Simulation summary

Compound & Case & Theory & Remark & Electron-impact TICS at 8 eV [Å²] & Electron-impact TICS at 10 eV [Å²] & Electron-impact TICS at 12 eV [Å²] & Electron-impact TICS at 15 eV [Å²] & Electron-impact TICS at 20 eV [Å²] & Electron-impact TICS at 30 eV [Å²] \\
\hline
gaseous AlCl(NEt2) & name: chloro(diethylamido)aluminium & binary-encounter-Bethe (BEB) theory on Hartree-Fock orbitals with an ωB97M-V threshold & not checked against measurements & 0.0616 & 0.489 & 1.08 & 2.83 & 7.05 & 13.0 \\
gaseous Rh(C2H4) & name: (ethylene)rhodium & binary-encounter-Bethe (BEB) theory on Hartree-Fock orbitals with an ωB97M-V threshold & not checked against measurements; Hartree-Fock's electronic state may differ from DFT's & 0.0887 & 0.608 & 1.55 & 3.20 & 5.79 & 9.21 \\
gaseous TaCl3(NEtMe) & name: trichloro(ethylmethylamido)tantalum & binary-encounter-Bethe (BEB) theory on Hartree-Fock orbitals with an ωB97M-V threshold & not checked against measurements; Hartree-Fock's electronic state may differ from DFT's & 0.133 & 0.393 & 0.762 & 2.67 & 7.94 & 15.4 \\
gaseous Fe(C4H6) & name: (butadiene)iron & binary-encounter-Bethe (BEB) theory on Hartree-Fock orbitals with an ωB97M-V threshold & not checked against measurements; its ionization threshold is unsure; Hartree-Fock's electronic state may differ from DFT's & 0.313 & 1.16 & 1.98 & 3.32 & 5.85 & 9.50 \\
gaseous AlMe2(NiPr2) & name: (diisopropylamido)dimethylaluminium & binary-encounter-Bethe (BEB) theory on Hartree-Fock orbitals with an ωB97M-V threshold & not checked against measurements & 0.0307 & 0.429 & 1.03 & 3.11 & 9.23 & 18.1 \\
gaseous InMe2(NMe2) & name: (dimethylamido)dimethylindium & binary-encounter-Bethe (BEB) theory on Hartree-Fock orbitals with an ωB97M-V threshold & not checked against measurements & 0.121 & 0.588 & 1.38 & 2.89 & 6.85 & 12.4 \\
gaseous In(NEtMe)2 & name: bis(ethylmethylamido)indium & binary-encounter-Bethe (BEB) theory on Hartree-Fock orbitals with an ωB97M-V threshold & not checked against measurements; its ionization threshold is unsure & 0.174 & 0.843 & 1.80 & 3.90 & 9.04 & 16.7 \\
gaseous La(tBu)Cl2 & name: (tert-butyl)dichlorolanthanum & binary-encounter-Bethe (BEB) theory on Hartree-Fock orbitals with an ωB97M-V threshold & not checked against measurements; Hartree-Fock's electronic state may differ from DFT's & 0.0550 & 0.556 & 1.18 & 3.87 & 8.91 & 15.6 \\
gaseous SnMe2Et & name: ethyldimethyltin & binary-encounter-Bethe (BEB) theory on Hartree-Fock orbitals with an ωB97M-V threshold & not checked against measurements & 0.198 & 0.649 & 1.49 & 2.96 & 6.74 & 11.8 \\
gaseous SiMe2(OH) & name: hydroxodimethylsilicon & binary-encounter-Bethe (BEB) theory on Hartree-Fock orbitals with an ωB97M-V threshold & not checked against measurements & 0.140 & 0.499 & 0.825 & 1.56 & 3.92 & 7.37 \\
gaseous P(NMe2)3 & name: tris(dimethylamino)phosphine & binary-encounter-Bethe (BEB) theory on Hartree-Fock orbitals with an ωB97M-V threshold & not checked against measurements & 0.109 & 0.745 & 1.74 & 3.73 & 9.09 & 17.5 \\
gaseous SiF2(NEt2) & name: (diethylamido)difluorosilicon & binary-encounter-Bethe (BEB) theory on Hartree-Fock orbitals with an ωB97M-V threshold & not checked against measurements & 0.000847 & 0.210 & 0.539 & 1.40 & 4.29 & 9.61 \\
gaseous MoCpCl2 & name: dichloro(cyclopentadienyl)molybdenum & binary-encounter-Bethe (BEB) theory on Hartree-Fock orbitals with an ωB97M-V threshold & not checked against measurements; Hartree-Fock's electronic state may differ from DFT's & 0.0312 & 0.238 & 0.960 & 3.50 & 8.03 & 14.4 \\
gaseous GaMe(NHMe) & name: methyl(methylamido)gallium & binary-encounter-Bethe (BEB) theory on Hartree-Fock orbitals with an ωB97M-V threshold & not checked against measurements & 0.105 & 0.473 & 1.07 & 2.09 & 4.56 & 7.97 \\
gaseous Te(NH2)(NEtMe) & name: amido(ethylmethylamido)tellurium & binary-encounter-Bethe (BEB) theory on Hartree-Fock orbitals with an ωB97M-V threshold & not checked against measurements & 0.00403 & 0.735 & 1.69 & 3.56 & 7.25 & 12.6 \\
gaseous LaH & name: lanthanum monohydride & binary-encounter-Bethe (BEB) theory on Hartree-Fock orbitals with an ωB97M-V threshold & not checked against measurements; its ionization threshold is unsure; Hartree-Fock's electronic state may differ from DFT's; spin-contaminated & 2.54 & 4.15 & 5.64 & 7.20 & 8.60 & 9.44 \\
gaseous RhCp(CO)(PH3) & name: carbonyl(cyclopentadienyl)(phosphine)rhodium & binary-encounter-Bethe (BEB) theory on Hartree-Fock orbitals with an ωB97M-V threshold & not checked against measurements; Hartree-Fock's electronic state may differ from DFT's & 0.263 & 0.924 & 2.05 & 4.10 & 8.71 & 15.8 \\
gaseous Cu(CO) & name: carbonylcopper & binary-encounter-Bethe (BEB) theory on Hartree-Fock orbitals with an ωB97M-V threshold & not checked against measurements; Hartree-Fock's electronic state may differ from DFT's & 0.367 & 0.883 & 1.28 & 1.81 & 2.69 & 4.18 \\
gaseous AlMe(O2CH) & name: (formato)(methyl)aluminium & binary-encounter-Bethe (BEB) theory on Hartree-Fock orbitals with an ωB97M-V threshold & not checked against measurements & 0.179 & 0.616 & 1.01 & 1.82 & 3.80 & 6.86 \\
gaseous BaF & name: barium monofluoride & binary-encounter-Bethe (BEB) theory on Hartree-Fock orbitals with an ωB97M-V threshold & not checked against measurements; too low, as an outer core shell is left out & 3.73 & 4.90 & 5.55 & 6.12 & 6.75 & 7.04 \\
gaseous Mn(allyl) & name: (allyl)manganese & binary-encounter-Bethe (BEB) theory on Hartree-Fock orbitals with an ωB97M-V threshold & not checked against measurements; Hartree-Fock's electronic state may differ from DFT's & 0.423 & 1.41 & 2.27 & 3.51 & 5.70 & 8.74 \\
gaseous WCp(CO)2(NO) & name: dicarbonyl(cyclopentadienyl)(nitrosyl)tungsten & binary-encounter-Bethe (BEB) theory on Hartree-Fock orbitals with an ωB97M-V threshold & not checked against measurements; Hartree-Fock's electronic state may differ from DFT's & 0.0673 & 0.908 & 2.19 & 4.09 & 7.87 & 14.8 \\
gaseous Ni(NMe2) & name: (dimethylamido)nickel & binary-encounter-Bethe (BEB) theory on Hartree-Fock orbitals with an ωB97M-V threshold & not checked against measurements; its ionization threshold is unsure; Hartree-Fock's electronic state may differ from DFT's & 0.318 & 0.962 & 1.65 & 2.74 & 4.87 & 7.98 \\
gaseous FeCp(CO)2 & name: dicarbonyl(cyclopentadienyl)iron & binary-encounter-Bethe (BEB) theory on Hartree-Fock orbitals with an ωB97M-V threshold & not checked against measurements; Hartree-Fock's electronic state may differ from DFT's & 0.0576 & 0.377 & 1.08 & 2.13 & 4.98 & 10.4 \\
gaseous Sn(NEtMe) & name: (ethylmethylamido)tin & binary-encounter-Bethe (BEB) theory on Hartree-Fock orbitals with an ωB97M-V threshold & not checked against measurements & 0.662 & 1.45 & 2.50 & 4.11 & 7.31 & 11.6 \\
gaseous V(NMe2)2 & name: bis(dimethylamido)vanadium & binary-encounter-Bethe (BEB) theory on Hartree-Fock orbitals with an ωB97M-V threshold & not checked against measurements; Hartree-Fock's electronic state may differ from DFT's & 0.247 & 0.849 & 1.72 & 3.47 & 7.46 & 13.4 \\
gaseous Mo(O)Et & name: ethyloxomolybdenum & binary-encounter-Bethe (BEB) theory on Hartree-Fock orbitals with an ωB97M-V threshold & not checked against measurements; Hartree-Fock's electronic state may differ from DFT's & 0.108 & 0.443 & 0.957 & 2.04 & 4.46 & 7.93 \\
gaseous Sb(NMe2) & name: (dimethylamido)antimony & binary-encounter-Bethe (BEB) theory on Hartree-Fock orbitals with an ωB97M-V threshold & not checked against measurements; a ground state's spin is unsure & 0.215 & 0.903 & 1.82 & 3.27 & 5.95 & 9.63 \\
gaseous AlMeEt & name: ethyl(methyl)aluminium & binary-encounter-Bethe (BEB) theory on Hartree-Fock orbitals with an ωB97M-V threshold & not checked against measurements & 0.333 & 0.839 & 1.47 & 2.74 & 5.66 & 9.42 \\
gaseous AlH(OH) & name: hydrido(hydroxo)aluminium & binary-encounter-Bethe (BEB) theory on Hartree-Fock orbitals with an ωB97M-V threshold & not checked against measurements & 0.0381 & 0.428 & 0.767 & 1.44 & 2.71 & 4.28 \\
gaseous BI2 & name: boron diiodide & binary-encounter-Bethe (BEB) theory on Hartree-Fock orbitals with an ωB97M-V threshold & not checked against measurements & 0.0330 & 0.358 & 1.38 & 3.70 & 6.89 & 10.3 \\
gaseous Ta(NEt2)3 & name: tris(diethylamido)tantalum & binary-encounter-Bethe (BEB) theory on Hartree-Fock orbitals with an ωB97M-V threshold & not checked against measurements; Hartree-Fock's electronic state may differ from DFT's & 2.29 & 3.61 & 5.21 & 8.85 & 18.0 & 31.7 \\